DFT results

Formula & Space group & Case & Method & Ionization potential [eV] \\
\hline
Li2MgF4 & P4122 & (100) surface & DFT-r2SCAN & 7.91 \\
BeGeP2 & I-42d & (110) surface & r2SCAN+rVV10 & 5.64 \\